GGA-PBE predicts that ordered Sn1.5Ge1.5N4 (space group Imm2) has a D_calc of 6.786 g/cm3, a mean nearest-neighbour (NN) spacing of 2.018 Å, a lattice parameter a of 6.168 Å, a cell parameter along the b axis of 6.229 Å, a c lattice constant of 8.740 Å and an average Sn-site bond length (first coordination sphere) of 2.142 Å.